DFT results

- CuCoVO4 (#74): r2SCAN+U+rVV10 density 5.38 g/cm³, energy above competing phases 21 meV/atom
- Gd2MgO4 (Pnma): r2SCAN meta-GGA energy of formation -3.4 eV/atom